| Crystal | Space group | Theory | Result |
|---|---|---|---|
| half-Heusler GdPtBi | - | r2SCAN meta-GGA | density ρ 12.15 g cm⁻³; formation energy with respect to competing phases -156 meV atom⁻¹; cohesive energy per atom 5.12 eV/atom; electronic density of states at the Fermi level N(E_F) 0.01 per eV per atom |
| Be₂NbN₃ | Cc, monoclinic | r2SCAN meta-GGA | formation energy -1.14 eV/atom |